Simulation summary

Crystal, Symmetry, Functional, Result
K4Pb9, P21/m, r2SCAN, volume 39.5 Å³/atom
MgZn17In, "R3m, #160", r2SCAN, permittivity at 633 nm (ε1) -34; permittivity at 633 nm (ε2) 27